WP2 (space group Cmc21), (010) surface, 5.6 Å film
functional: DFT (PBE)
mean nearest-neighbour distance: 2.319 Å
extent of the slab's atomic coordinates along the surface normal: 4.612 Å
minimum interatomic distance: 2.240 Å

MnSb, (10-10) film, about 10 Å thick, with As for the outermost Sb
functional: DFT (PBEsol)
mean nearest-neighbour distance: 2.598 Å
thickness excluding van der Waals radii: 8.564 Å
substituent–host NN distance in the slab: 2.516 Å

MnNi₃, thin (111)-oriented layer, about 8 Å thick, with Co for the outermost Ni
functional: DFT (PBEsol)
mean nearest-neighbour distance: 2.455 Å
thickness excluding van der Waals radii: 6.270 Å
substituent–host NN distance in the slab: 2.451 Å

Ni₂O₃(0001) surface (space group No. 167), 8.8 Å film
functional: DFT (PBE)
mean nearest-neighbour distance: 1.869 Å
extent of the slab's atomic coordinates along the surface normal: 7.421 Å
minimum interatomic distance: 1.812 Å

Fe₄Ni(100) surface (space group No. 12), 5.8 Å film
functional: DFT (PBE)
mean nearest-neighbour distance: 2.411 Å
extent of the slab's atomic coordinates along the surface normal: 4.556 Å
minimum interatomic distance: 2.373 Å

alpha-quartz SiO₂(0001) surface, 7.4 Å film
functional: DFT (PBE)
mean nearest-neighbour distance: 1.592 Å
extent of the slab's atomic coordinates along the surface normal: 6.665 Å
minimum interatomic distance: 1.526 Å

CdZnSeTe (space group P3m1), (11-20) surface, 6.4 Å film
functional: DFT (PBEsol)
mean nearest-neighbour distance: 2.493 Å
extent of the slab's atomic coordinates along the surface normal: 4.632 Å
minimum interatomic distance: 2.368 Å

B2 MgLa(110) surface, 8.4 Å film
functional: DFT (PBE)
mean nearest-neighbour distance: 3.374 Å
extent of the slab's atomic coordinates along the surface normal: 5.533 Å
minimum interatomic distance: 3.345 Å

Hg₂P₃Cl(001) surface (space group No. 15), 15.0 Å film
functional: DFT (PBEsol)
mean nearest-neighbour distance: 2.393 Å
extent of the slab's atomic coordinates along the surface normal: 14.01 Å
minimum interatomic distance: 2.159 Å

CaCdS2O8 (space group Amm2), (010) surface, 6.9 Å film
functional: DFT (PBEsol)
mean nearest-neighbour distance: 1.616 Å
extent of the slab's atomic coordinates along the surface normal: 5.821 Å
minimum interatomic distance: 1.459 Å

PaC₂, thin (001)-oriented layer, about 9 Å thick, with Ge for the outermost C
functional: DFT (PBEsol)
mean nearest-neighbour distance: 1.986 Å
thickness excluding van der Waals radii: 9.326 Å
substituent–host NN distance in the slab: 2.029 Å

CdS, thin (11-20)-oriented layer, about 8 Å thick, with Te for the outermost S
functional: DFT (PBE)
mean nearest-neighbour distance: 2.607 Å
thickness excluding van der Waals radii: 7.475 Å
substituent–host NN distance in the slab: 2.776 Å

RuCo₅(001) surface (space group No. 10), 12.4 Å film
functional: DFT (PBE)
mean nearest-neighbour distance: 2.477 Å
extent of the slab's atomic coordinates along the surface normal: 10.35 Å
minimum interatomic distance: 2.452 Å

ordered In₀.₂₅Ga₀.₇₅As(010) surface (space group No. 8), 4.1 Å film
functional: DFT (PBE)
mean nearest-neighbour distance: 2.456 Å
extent of the slab's atomic coordinates along the surface normal: 2.895 Å
minimum interatomic distance: 2.429 Å

Ru₃NiPt₂Al₆(010) surface (space group No. 65), 19.2 Å film
functional: r2SCAN meta-GGA
mean nearest-neighbour distance: 2.540 Å
extent of the slab's atomic coordinates along the surface normal: 17.06 Å
minimum interatomic distance: 2.506 Å

Zr₂O₂STe(100) surface (space group No. 4), 5.8 Å film
functional: DFT-LDA
mean nearest-neighbour distance: 2.193 Å
extent of the slab's atomic coordinates along the surface normal: 4.867 Å
minimum interatomic distance: 1.889 Å

RuNiAl₂, thin (110)-oriented layer, about 10 Å thick, with Si for the outermost Al
functional: DFT (PBEsol)
mean nearest-neighbour distance: 2.464 Å
thickness excluding van der Waals radii: 8.376 Å
substituent–host NN distance in the slab: 2.426 Å

MgScPtSi(10-10) surface (space group No. 186), 7.5 Å film
functional: DFT (PBEsol)
mean nearest-neighbour distance: 2.568 Å
extent of the slab's atomic coordinates along the surface normal: 6.333 Å
minimum interatomic distance: 2.345 Å

AlGa5N6 (space group P31m), (10-10) surface, 14.4 Å film
functional: DFT (PBE)
mean nearest-neighbour distance: 1.914 Å
extent of the slab's atomic coordinates along the surface normal: 12.89 Å
minimum interatomic distance: 1.848 Å

CaAg(100) surface (space group No. 63), 8.1 Å film
functional: DFT (PBEsol)
mean nearest-neighbour distance: 2.917 Å
extent of the slab's atomic coordinates along the surface normal: 5.895 Å
minimum interatomic distance: 2.771 Å

rutile (TiO₂), (100)-oriented surface, 13.8 Å film
functional: DFT (PBEsol)
mean nearest-neighbour distance: 1.870 Å
extent of the slab's atomic coordinates along the surface normal: 13.42 Å
minimum interatomic distance: 1.830 Å

Mn₃Ir(10-10) surface (space group No. 194), 4.5 Å film
functional: DFT (PBE)
remark: doubtful
mean nearest-neighbour distance: 2.388 Å
extent of the slab's atomic coordinates along the surface normal: 2.830 Å
minimum interatomic distance: 2.338 Å

HfZr2TiSe8 (space group P2/m), sheet, 2 layers
functional: r2SCAN+D3(BJ)
mean nearest-neighbour distance: 2.627 Å
thickness excluding van der Waals radii: 9.347 Å
average interlayer spacing: 6.165 Å

Ru2GeSi (space group P4/mmm), (110) surface, 6.3 Å film
functional: DFT (PBEsol)
mean nearest-neighbour distance: 2.490 Å
extent of the slab's atomic coordinates along the surface normal: 4.616 Å
minimum interatomic distance: 2.456 Å

alpha′-Ag₃In(111) surface (space group No. 221), 7.2 Å film
functional: DFT (PBEsol)
mean nearest-neighbour distance: 2.905 Å
extent of the slab's atomic coordinates along the surface normal: 5.169 Å
minimum interatomic distance: 2.898 Å

TiSi, thin (001)-oriented layer, about 10 Å thick, with Al for the outermost Si
functional: DFT (PBE)
mean nearest-neighbour distance: 2.503 Å
thickness excluding van der Waals radii: 9.705 Å
substituent–host NN distance in the slab: 2.517 Å

CaMgSi, thin (010)-oriented layer, about 9 Å thick, with Li for the outermost Mg
functional: DFT (PBEsol)
mean nearest-neighbour distance: 2.779 Å
thickness excluding van der Waals radii: 7.489 Å
substituent–host NN distance in the slab: 2.753 Å

MgCuAl2 (space group Cmcm), (001) surface, 7.1 Å film
functional: DFT (PBEsol)
mean nearest-neighbour distance: 2.504 Å
extent of the slab's atomic coordinates along the surface normal: 6.094 Å
minimum interatomic distance: 2.441 Å

RuCoAl₂(110) surface (space group No. 123), 4.1 Å film
functional: DFT (PBEsol)
mean nearest-neighbour distance: 2.429 Å
extent of the slab's atomic coordinates along the surface normal: 2.213 Å
minimum interatomic distance: 2.399 Å

PtPdGeSi(010) surface (space group No. 26), 6.1 Å film
functional: DFT (PBEsol)
mean nearest-neighbour distance: 2.422 Å
extent of the slab's atomic coordinates along the surface normal: 4.807 Å
minimum interatomic distance: 2.367 Å

PbSiC₂(11-20) surface (space group No. 186), 8.5 Å film
functional: DFT (PBE)
mean nearest-neighbour distance: 1.951 Å
extent of the slab's atomic coordinates along the surface normal: 8.022 Å
minimum interatomic distance: 1.772 Å

TiNbSi4 (space group Amm2), (010) surface, 5.3 Å film
functional: DFT (PBEsol)
mean nearest-neighbour distance: 2.486 Å
extent of the slab's atomic coordinates along the surface normal: 3.794 Å
minimum interatomic distance: 2.391 Å